Q: What does optB86b-vdW give for a HfSSe (Se-Hf-S from the bottom) on GaSe bilayer in AbbA CaB stacking (stacking listed bottom to top, anions in uppercase, layers strained to a common in-plane lattice constant) (remark: not checked against measurements)?
A: The calculated electronic band gap is 0.73 eV.

Q: What does RPBE//rev-vdW-DF2 give for the reaction MoCp(CO)2(NO)* → Mo(cyclo[CCHCHCHCH])(CO)2(NO)* + H* on Mo(321) precovered with 1.8 (Cp) per nm² (1.67 nm² cell) (remark: an adsorbed state may be short-lived)?
A: The reaction barrier measured from the adsorbed reactant is 1.13 eV.

Task: estimate the DD-RSH-CAM result for S-site B (BS) in galena (PbS) (space group Fm-3m).
Answer: shortest B–S bond length, q = +3 1.78 Å and B off-site displacement, q = +3 3.02 Å

Q: What does rev-vdW-DF2 give for an ordered monolayer of the carboxylic acid C7H6O2 (R-COOH → RCOO* + ½ H2, R = phenyl) on clean ZrN(100) surface (2-molecule cell, 4.77 molecules/nm²) (remark: not checked against measurements)?
A: The reaction energy per molecule relative to the uncoated surface and gas-phase molecules (negative = favorable) is -3.32 eV, the ΔE<sub>rxn</sub> per unit area (vs uncoated surface + gas, negative if exothermic) is -15.8 eV/nm² and the bare-surface work function Φ<sub>0</sub> is 2.74 eV.

Q: What does harmonic transition-state theory on optB88-vdW//rev-vdW-DF2 give for the dissociation of adsorbed CH<sub>3</sub>CH<sub>2</sub>I into adsorbed C<sub>2</sub>H<sub>5</sub> and I on CO-precovered Ir(111) (7.8 CO per nm²) (periodic surface cell of 1.03 square nanometres) (remark: the same calculation in rev-vdW-DF2 missed its lab check on clean surfaces' barriers; the barrier may be too high, as the path starts above the reactants' lowest state; the layer rearranges into a higher form than its reference, and a lower one may exist; any barrier to entering the layer is left out; further bonds break past the saddle)?
A: The log10 of the unblocked reaction probability per gas-surface encounter at 300 °C (no blocking by the layer) is -3.9.

Q: What does r2SCAN+rVV10 with HSE06 band edges give for In-site Pb (PbIn) in zinc blende InSb (using elemental reference phases for the atomic chemical potentials) (remark: an unsure finite-size correction; not checked against measurements)?
A: The formation energy ΔE<sub>f</sub> with the Fermi level at the center of the bandgap is 0.75 eV and the favoured charge state with the Fermi energy at the middle of the band gap is 1 e.

Q: What does HISS give for the C-Li pair (C<sub>O</sub>–Li<sub>i</sub>) in alpha-quartz SiO<sub>2</sub> (space group P3<sub>2</sub>21) (total magnetic moment 2 μB for q = +1 and 1 μB for q = 0, metastable configuration at q = 0) (remark: the pair isn't bound at some charges; such values missed their lab check)?
A: The FWHM at 0 K of the luminescence from electron capture by a centre of charge +1 is 0.73 eV and the luminescence band width at 0 K for capture of a hole by the defect with charge 0 is 0.71 eV.

Q: What does r2SCAN+rVV10 give for a free-standing (-111) film of 6 cation layers cut from monoclinic (P21/c) HfO2 (with 2 H2O taken up on each face, doped with 2 Gd for Hf and 1 O vacancy per 44 Å² cell, dopants in the middle layers) (remark: not checked against measurements)?
A: The ΔE<sub>sol</sub> (host + bixbyite Gd<sub>2</sub>O<sub>3</sub> → doped host + monoclinic HfO<sub>2</sub>) is 0.811 eV per Gd.